With PBEsol, we obtain for the Σ41 (910)[001] symmetric tilt grain boundary in fcc Ir (remark: not checked against measurements) a work of separation of 4.88 J/m².

With r2SCAN+rVV10, we obtain for the ligand transfer F* + SiHCl(CH3)2 → H* + SiFCl(CH3)2, which hands H to a top Al atom (originally bonded to 2 O and 2 F) on amorphous Al2O3 with 7.2 F per nm² (1.11 nm² cell) (remark: not checked against measurements; one patch of a glass that a learned potential made; the surface is metastable, as it has a lower form) an adsorption energy before reaction (negative if bound) of -0.88 eV, a reaction energy (from the separated reactants to the separated products) of 0.35 eV, a reaction energy (from the separated reactants to the adsorbed products, before desorption) of -0.29 eV and a desorption energy of the gaseous product of 0.63 eV.

Calculations on the gas-phase dissociative electron attachment e⁻ + Si(NH2)(NMe2) → Si(NMe2)⁻ + NH2 with B2GP-PLYP-D3(BJ)//ωB97X-D3(BJ) (remark: not checked against measurements; a ground state's spin is unsure) yield a thermochemical threshold energy at 0 K of 4.07 eV.

Calculations on layered hexagonal (held flat) Al0.83Sc0.17N with In on 2.08% of the cation sites (stress-free, one quasi-random Al39Sc8InN48 cell) with r2SCAN+rVV10 yield an effective coordination number of Al of 4.6, a mean bond length of Al of 1.964 Å, an effective coordination number of In of 4.7, a mean bond length of In of 2.115 Å, an effective coordination number of Sc of 4.9 and a mean bond length of Sc of 2.092 Å.

With HISS, we obtain for the oxygen vacancy after N addition in the near-interface region of Al₂O₃ (amorphous) on In₂O₃(001) (bixbyite) (5.2 Å into the amorphous Al2O3 from interface 1) (remark: one site in one model; a nearby site is lower; a lower state of another sort isn't counted; a lower structure may be missing; the passivant doesn't stay bonded at the defect; includes a wider rearrangement of the stack; not checked against measurements) a binding energy (positive if bound) relative to a free N atom (Fermi level at the VBM of bixbyite In2O3) of 9.94 eV and a binding energy (positive if bound) relative to a free N atom (Fermi level at mid-gap of bixbyite In2O3) of 6.40 eV.

With RPBE on rescaled r2SCAN geometries, we obtain for the Zn-O pair (Zn on Cu's site and interstitial O) in Cu (Fm-3m) (108-site supercell, 4.03 Å apart, sharing 1 host neighbour, O beside 6 Cu) (remark: not checked against measurements) a binding energy (positive if they attract) of 0.010 eV.

Calculations on Sc-doped In₂O₃ (Ia-3, 6.25% of In sites substituted, 1.9×10²¹ cm⁻³) (periodic array of neutral dopants, site beside 6 O, at the undoped r2SCAN lattice, site symmetry 2, no spin-orbit coupling) with HSE06 on r2SCAN geometries (remark: not checked against measurements; another form is close in energy, and other methods may prefer it) yield a band velocity relative to the undoped band's (corrected for the array's band folding, conduction band, at the level that one electron per dopant would reach) of 0.98, a spectral weight kept by the unfolded band (conduction band, at the level that one electron per dopant would reach) of 96 %, a share of the band on Sc (conduction band, at the level that one electron per dopant would reach) of 1.3 % and a share of the band on the replaced atom before doping (conduction band, at the level that one electron per dopant would reach) of 3.2 %.

Calculations on an O atom (bonded to 2 In and 2 Zn; 3.95 Å from the defect) at an O vacancy (charge +2; the missing O was bonded to 1 In and 3 Zn; nearest metals Zn at 2.0 Å, Zn at 2.3 Å, In at 2.6 Å, Zn at 2.7 Å and Zn at 3.3 Å) in amorphous In-Zn oxide (In:Zn = 1:3) with r²SCAN (remark: not checked against measurements; a learned potential made the glass; without the cell's charged background, about 0.2 eV higher per unit of positive charge; with the core hole its sign may differ) yield an initial-state O 1s binding-energy shift (relative to its element's mean in the defect-free film) of 0.10 eV and an initial-state O 1s binding-energy shift (relative to the same atom without the defect) of -0.03 eV.

With TASK on r2SCAN geometries, we obtain for Si₃Ge (space group P-4m2) in which Sn replaces 2.08% of the Ge atoms (2.5×10²⁰ cm⁻³) (ordered alloy, periodic array of neutral dopants, at the undoped r2SCAN lattice, no spin-orbit coupling) (remark: not checked against measurements) a calculated band gap of the undoped host of 0.756 eV and a calculated gap between the doped cell's filled and empty bands (at the sampled k-points) of 0.743 eV.

Calculations on the Ti(CH₃CH(CH₃)O) surface species on TiN(100) whose outermost layer consists of N and Ti atoms with r2SCAN+rVV10//rev-vdW-DF2 (remark: the same calculation in rev-vdW-DF2 missed its lab check) yield a formation energy (against Ti(s), CH4(g), H2O(g) and H2(g)) of 1.77 eV.

With RPBE//rev-vdW-DF2, we obtain for the reaction TiBr4* + Al* → TiBr3* + AlBr* on Al-terminated γ-TiAl(110) an activation barrier from the separately adsorbed reactants of 0.14 eV.

Calculations on Mg migration by the vacancy mechanism in CuAl2 (I4/mcm) (on Al's site, paired with a vacancy of Al) with r²SCAN yield a Bader charge of Mg (in the lowest state) of 1.60 e, a magnetic moment of Mg (in the lowest state) of 0.0 μB, a relaxation volume (in the lowest state) of -2.1 Å³, a shortest Mg-Cu distance (in the lowest state) of 2.75 Å and a shortest Mg-Al distance (in the lowest state) of 2.94 Å.

Calculations on an adsorbed O atom on Ni/Si-terminated NiSi(111) in the presence of preadsorbed Si (13.0 atoms nm⁻²) (1.16 nm² cell) with rev-vdW-DF2 yield a net Bader charge on the adsorbate of -1.64 e, a work function change on adsorption of 0.08 eV and a highest harmonic wavenumber of the adsorbate of 638 cm-1.

Calculations on gaseous Sb(vinyl)Cl2⁺ (doublet, cation of: dichloro(vinyl)antimony) with ωB97X-D3(BJ) yield a Hirshfeld charge on the Sb atom of 0.73 e, a Hirshfeld charge on the vinyl ligand of 0.23 e, a Hirshfeld charge on each Cl atom of 0.02 e, a Hirshfeld spin population on the Sb atom of 0.50, a Hirshfeld spin population on the vinyl ligand of 0.25 and a Hirshfeld spin population on each Cl atom of 0.13.

Calculations on an inhibitor layer of butanethiol (bound by BuSH → C4H9S* + ½ H2) on bare Ru(0001) (1.57 nm² cell) with RPBE//r2SCAN+rVV10 (remark: r2SCAN+rVV10 missed its lab check on layers' densities and losses) yield a reaction energy per added molecule (from 4.4 to 5.1 per nm²) of 0.33 eV, a reaction energy per added molecule (from 5.1 to 5.7 per nm²) of 0.21 eV and a reaction energy per added molecule (from 5.7 to 6.3 per nm²) of 3.10 eV.

Calculations on an O atom (bonded to 2 Ga and 2 Zn; 3.91 Å from the defect) at an O vacancy (charge +2; the missing O was bonded to 1 Ga and 2 Zn; nearest metals Zn at 2.4 Å, Zn at 2.5 Å, Ga at 2.7 Å, In at 2.9 Å and Ga at 3.4 Å) in amorphous multicomponent oxide with In, Ga and Zn cations in a mole ratio of 5:1:3 with LAK on r2SCAN geometries (remark: such values missed their lab check; a learned potential made the glass) yield a quadrupole coupling C_Q of ¹⁷O of 3.24 MHz.

With r2SCAN ΔSCF on HSE06 geometries, we obtain for a Si atom (bonded to 1 N at 1.63 Å and 3 O at 1.64 to 1.67 Å; 1.6 Å from the defect's centre; 2.2 Å into the amorphous SiO2 from the interface) at an N dangling bond (backed by two Si) (charge -1; 1.8 Å into the amorphous SiO2 from the interface) in a stack of N-incorporated SiO₂ on Si(001) (remark: atoms' shifts narrowly missed their lab check; one small model of the interface; the frozen core made Si's shifts 12% too large in test molecules; includes this model's interface dipole) a core-level Si 2p binding-energy shift (relative to the mean line inside the Si without the defect) of 1.84 eV.

With PBE0-D3(BJ), we obtain for gaseous AlF3 a Al-F distance (centre to ligand) of 1.628 Å, an intrinsic atomic orbital charge on the central Al of 1.81 e and a Bader charge on the central Al of 2.57 e.

Calculations on a carbon substitutional on oxygen (C_O) in rutile SnO₂ (charge +2, C1 symmetry, local vibrational mode: the highest of 3, mainly a stretch of O-C) with r²SCAN (remark: its lab check passed, but had no case like this) yield a harmonic wavenumber of 1389 cm-1, a harmonic wavenumber (¹³C in place of ¹²C at the defect's C) of 1354 cm-1 and a harmonic wavenumber (¹⁸O in place of ¹⁶O at an O 1.27 Å from the defect's C) of 1363 cm-1.

With PBE0-D3(BJ) on r2SCAN+rVV10 geometries, we obtain for the reaction Si-N + H2 → Si-H + H-N of one molecule with one Si-N bond in amorphous SiBCN with 8% H (modelled as Si28B24N54C8H10) (at one 1.74 Å bond picked as typical, with the attacked Si bonded to 4 N, and the leaving N to 1 B and 2 Si at angles of 116° and 121° to the bond) (remark: not checked against measurements; the glass is a bond-switching model; other bonds change too; this glass's gap and easiest reactions may be those of defects) an energy of the molecule beside the bond before it reacts (relative to the free gas and the empty glass) of 0.27 eV.

With HSE06 on r2SCAN geometries, we obtain for heavily sulfur-doped β-Ga₂O₃ (C2/m) with dopants occupying 2.78% of the oxygen sites (1.6×10²¹ atoms/cm³) (periodic array of neutral dopants, site beside 3 Ga (1 of them tetrahedral), at the undoped r2SCAN lattice, no spin-orbit coupling) (remark: not checked against measurements) a shift of the conduction band edge on doping (aligned at the host's cores) of 0.132 eV, a spectral weight kept by the conduction band edge of 97 % and a share of the conduction band edge on S of 1.7 %.

With r²SCAN, we obtain for an In atom (bonded to 4 O; 3.46 Å from the defect) at an O vacancy (charge +2; the missing O was bonded to 2 In and 1 Ga; nearest metals In at 2.1 Å, Ga at 2.4 Å, In at 2.8 Å, In at 3.1 Å and In at 3.5 Å) in In-Ga-O in the amorphous phase (In:Ga at. ratio 3:1) (remark: such values missed their lab check, which had only other elements; a learned potential made the glass; includes a lasting rearrangement of the glass) a quadrupole coupling C_Q of ¹¹⁵In of -185 MHz and a field-gradient asymmetry η of 0.72.

Calculations on a Zn atom (bonded to 4 O; 3.70 Å from the defect) at an O vacancy holding one H (charge -1; as H on metal; the missing O was bonded to 3 Ga; nearest metals Ga at 1.8 Å, Ga at 1.9 Å, Ga at 2.3 Å, Zn at 3.1 Å and Zn at 3.2 Å) in Ga-Zn-O in the amorphous phase (Ga:Zn at. ratio 1:1) with HSE06 on r2SCAN geometries (remark: such values missed their lab check; a learned potential made the glass; metals trap two of the electrons, and in HSE06 such forms are almost never as stable as charge +1) yield a quadrupole coupling C_Q of ⁶⁷Zn of 22.5 MHz.

With ωB97M-V//ωB97X-D3(BJ), we obtain for the GeF₂ + Cl⁺ dissociation channel of isolated GeF₂Cl⁺ (remark: not checked against measurements) a dissociation energy at 0 K of 5.13 eV.